When a substitutional iron impurity at the copper site in CuNi3 (P4/mmm, tetragonal) (1 in every 8 substituted) is calculated with DFT-PBEsol, the lattice constant a is 2.468 Å, the lattice constant c is 6.958 Å, the mean distance from the doped site to its 12 nearest neighbours is 2.477 Å and the change in volume per atom is -0.004 %.
When a (010) slab of Au2BaGeTe4 (I222, orthorhombic) (4.0 Å thick layer) is calculated with PBEsol+D3(BJ), the computed band gap is 1.49 eV.